Calculated properties

* SiH2Br2 in C2/c, #15, at 6 GPa: r²SCAN+D3(BJ) electron effective mass 0.47 electron masses
* magnesium ditantalate in P4_2/mnm, #136: HSE06 hybrid DFT electron effective mass 1.48 electron masses
* Zn2Cd2SSeTe2 in Amm2, -1.6% biaxial strain in the (001) plane: GGA-PBEsol electron effective mass 0.07 electron masses
* alpha-perfluoromethane, at 2 GPa: HSE06+D3 electron effective mass 0.65 electron masses